Calculated properties

1. amorphous Ga-Zn oxide (Ga:Zn = 2:1), Ga atom (bonded to 4 O; 3.61 Å from the defect) at an O vacancy (charge +2; the missing O was bonded to 2 Ga and 1 Zn; nearest metals Zn at 2.6 Å, Zn at 3.0 Å, Ga at 3.1 Å, Ga at 3.2 Å and Ga at 3.6 Å): LAK on r2SCAN geometries (remark: such values missed their lab check; a learned potential made the glass; the sign means little, as η is near 1) ⁷¹Ga quadrupole coupling C_Q (eQV_zz/h) 9.0 MHz
2. a-In-Ga-O (cation ratio In:Ga = 2:1), Ga atom (bonded to 4 O; 3.93 Å from the defect) at interstitial H (charge +1; as a hydroxyl; nearest metals In at 2.3 Å, In at 2.5 Å, In at 2.8 Å, In at 2.8 Å and In at 2.8 Å): LAK on r2SCAN geometries (remark: such values missed their lab check; a learned potential made the glass) ⁷¹Ga quadrupole coupling C_Q (eQV_zz/h) 14.1 MHz
3. a-Ga-Zn-O (cation ratio Ga:Zn = 1:1), Ga atom (bonded to 4 O at 1.84 to 1.89 Å), sample 5, generated by quenching, no defect introduced: r2SCAN with semicore states (remark: such values missed their lab check; a learned potential made the glass) ⁷¹Ga quadrupole coupling C_Q (eQV_zz/h) 38.6 MHz
4. a-Ga-Zn-O (cation ratio Ga:Zn = 5:1), Ga atom (bonded to 5 O at 1.84 to 2.34 Å), sample 8, generated by quenching, no defect introduced: r2SCAN with semicore states (remark: such values missed their lab check; a learned potential made the glass; the sign means little, as η is near 1) ⁷¹Ga quadrupole coupling C_Q (eQV_zz/h) 11.6 MHz